* Rb$_{2}$LiBi (Cmcm): BEEF-vdW theoretical electronic band gap 0.31 eV
* PdAgCu (P3m1): HSEsol+SOC theoretical electronic band gap 0.00 eV